Simulation summary

compound & case & method & remark & energy relative to the polar Pca21 film [meV per formula unit] \\
\hline
antipolar Pbca phase of ZrO$_{2}$ with 6.25% Ti substitution on the cation sublattice & coherent with the (001) plane of the polar phase at -1% biaxial strain, in its own most stable orientation, one SQS supercell (Zr$_{30}$Ti$_{2}$O$_{64}$) & r2SCAN+rVV10 & not checked against measurements & -16.6 \\